DFT results

| Crystal | Symmetry | System | Theory | Remark | Result |
|---|---|---|---|---|---|
| AgCu₂In₂Ni | P3m1 | Pd_{Ag} defect, 1/6 substitution | HSEsol | - | density of states within about 0.4 eV of the Fermi level 0.248 states/eV per atom |
| Hf₇NbRh₂Zn₂ | P4mm | middle pair | PET-OMAD-S (machine-learned potential) | - | interaction energy of the pair (negative for attraction) 0.006 eV |
| Ba₂InTe₄(001) | P2₁/m | 9.3 Å thick layer | HSE06 | doubtful | work function 3.24 eV |
| PtSSi | - | (100) thin film, thickness ≈ 9 Å, O substituted for the outermost S | PBEsol | - | ionization potential 5.27 eV |
| half-Heusler TiPtGe | F-43m | Li substituting for Pt, 1 in 8 | r2SCAN | - | net spin moment of the cell 1 μB; largest spin moment on one atom 0.135 μB |
| AlMg₄Rh₈Si₃ | Pm3̄m | - | PBEsol | - | density of states within about 0.4 eV of the Fermi level 0.238 states/eV per atom; shear modulus (Hill average) 98.46 GPa; Young's modulus (Hill average) 252.5 GPa; highest zone-centre vibration of the computed cell 410.6 cm⁻¹; energy of mixing from MgRh2Si and MgRh2Al in the Fm-3m structure -25.98 meV/atom; Poisson's ratio (Hill average) 0.282 |
| Ti2GaN | R3m | (11-20) surface, 7.4 Å film | r2SCAN | - | work function 3.25 eV |
| BaCu₂Sb₂Se₆(010) | P1̄ | 13.6 Å thick layer | HISS | - | theoretical smallest direct gap 1.670 eV |